DFT results

| compound | system | functional | remark | result |
|---|---|---|---|---|
| amorphous Ga-Zn oxide (Ga:Zn = 5:1) | O atom (bonded to 2 Ga and 2 Zn; 3.52 Å from the defect) at interstitial H (charge -1; as a hydroxyl; nearest metals Ga at 2.3 Å, Ga at 2.4 Å, Ga at 2.6 Å, Zn at 2.7 Å and Ga at 3.1 Å) | HSE06 on r2SCAN geometries | such values missed their lab check; a learned potential made the glass; metals trap two of the electrons | ¹⁷O C_Q 3.54 MHz |
| monoclinic ZrO2 | W_Zr center, charge 0, spin 1, about C1 symmetry, nucleus: Zr with 7 O at 2.05 to 2.28 Å, 3.44 Å from the atom with the most spin | DD-PBE0 on HSE06 geometries | - | atomic spin population (Voronoi partitioning) 0.009 electrons |
| a 5-atom Au cluster on monolayer MoSe2 | unreacted with the surface | GGA-PBEsol | the same calculation in r2SCAN+rVV10 missed its lab check; the program warned about an electronic state; the flat form isn't level | E(heaped or upright) − E(flat-lying) -0.12 eV |
| ferroelectric o-phase (Pca21) HfO2 (001) layer between two grounded Ti-terminated TiN (111) contacts | 8 cation planes thick, rock-salt TiN strained to fit the film, abrupt single-domain model, polarization counted from cubic fluorite, with 1/2 O removed and 1/2 F added for each outermost cation at its top interface, polarized away from the top interface | r2SCAN+rVV10 | not checked against measurements; includes any change in the interface's reconstruction | energy change from the stoichiometric interface (relative to O2 and F2 at 0 K, uncorrected) 0.90 eV per O replaced |